isolated slab with 6 metal-atom layers built from bulk ferroelectric Pca21 Hf<sub>0.5</sub>Zr<sub>0.5</sub>O<sub>2</sub> in the (010) orientation, polar axis [001], Hf planes alternating with Zr planes, O → 2 F substitution at a coverage of 2 per 27 Å² on each surface
functional: LDA on r2SCAN+rVV10 geometries
remark: not checked against measurements
parent-crystal ΔE vs. bulk monoclinic (P21/c): 43.3 meV per cation